Simulation summary

## amorphous Al2O3 with 7.2 OH per 100 Å² of surface, tricarbonyl(cycloheptatriene)molybdenum adsorbed, 1.11 nm² cell
HSE06-D3(BJ)//r²SCAN+rVV10 results
remark: not checked against measurements; one patch of a glass that a learned potential made; the slab has a lower form
molecular adsorption energy (negative if bound): -1.20 eV

## amorphous HfO2 with 6.7 OH per nm², tricarbonyl(trimethylenemethane)ruthenium adsorbed on a full inhibitor layer of bis(dimethylamino)dimethylsilane (bound by SiMe2(NMe2)2 + H* → SiC4H12N* + C2H7N; 1.7 per nm²), 1.19 nm² cell
optB88-vdW//r²SCAN+rVV10 results
remark: not checked against measurements; one patch of a glass that a learned potential made
molecular adsorption energy (negative if bound): -0.70 eV

## a-MoO3 surface (4.1 OH nm⁻²) representing the native oxide of molybdenum, MoO2Cl2 adsorbed on a full inhibitor layer of butanethiol (bound by BuSH + OH* → C4H9S* + H2O; 4.1 per nm²), less one molecule per cell,, 1.46 nm² cell
optB88-vdW//r²SCAN+rVV10 results
remark: not checked against measurements; one patch of a glass that a learned potential made
molecular adsorption energy (negative if bound): -1.07 eV

## bare Ru(0001), RuO4 adsorbed on a full inhibitor layer of butanal (bound by butanal → C4H7O* + ½ H2; 3.8 per nm²), 1.57 nm² cell
r²SCAN+rVV10 results
remark: not checked against measurements; it binds more strongly between the inhibitors; the adsorbed precursor is ionized, so this holds only at about one per cell
molecular adsorption energy (negative if bound): -1.10 eV

## methylated amorphous SiO2 (a model of SiOCH), with 2.8 Si-CH3 and 1.4 OH per nm², (benzene)(1,3-cyclohexadiene)ruthenium adsorbed, 1.45 nm² cell
r²SCAN+rVV10 results
remark: not checked against measurements; one patch of a glass that a learned potential made; the slab may have a lower form
molecular adsorption energy (negative if bound): -0.82 eV

## bare Cu(111), bis(cyclopentadienyl)ruthenium adsorbed on a full inhibitor layer of 3-hexyne (bound by hexyne → C6H9* + ½ H2; 2.7 per nm²), 1.48 nm² cell
r²SCAN+rVV10 results
remark: not checked against measurements
molecular adsorption energy (negative if bound): -0.60 eV

## bare TiN(100), bis(ethylcyclopentadienyl)ruthenium adsorbed on a full inhibitor layer of 1,2,4-triazole (bound by triazole → C2H2N3* + ½ H2; 5.6 per nm²), 1.78 nm² cell
r²SCAN+rVV10 results
remark: not checked against measurements
molecular adsorption energy (negative if bound): -1.00 eV

## hydroxylated m-ZrO2(-111) with 4.5 × 10¹⁴ bridging OH/cm², tricarbonyl(trimethylenemethane)ruthenium adsorbed on a full inhibitor layer of acetylacetone (enol) (bound by Hacac + OH* → C5H7O2* + H2O; 3.0 per nm²), less one molecule per cell,, 1.33 nm² cell
optB88-vdW//r²SCAN+rVV10 results
remark: not checked against measurements; the reference layer relaxed to a lower form
molecular adsorption energy (negative if bound): -0.76 eV